Simulation summary

Within r2SCAN meta-GGA, K2NaAsO4 (P21/m, monoclinic) is found to have an EFG tensor eigenvalue Vzz for Na of 0.60 ×10²¹ V/m², a ηQ(Na) of 0.39, a Na quadrupolar coupling magnitude of 1.51 MHz, a highest pure quadrupole resonance frequency of sodium of 0.776 MHz, an EFG tensor eigenvalue Vzz for As of -1.85 ×10²¹ V/m² and a ηQ(As) of 0.43.
BaY3(BO3)4 (R32, rhombohedral) was studied in r2SCAN meta-GGA, where its EFG tensor eigenvalue Vzz for Ba equals -4.73 ×10²¹ V/m², its ηQ(Ba) equals 0.00, its Ba quadrupolar coupling magnitude equals 27.0 MHz, its highest pure quadrupole resonance frequency of barium equals 13.5 MHz, its EFG tensor eigenvalue Vzz for Y equals -4.53 ×10²¹ V/m² and its ηQ(Y) equals 0.84.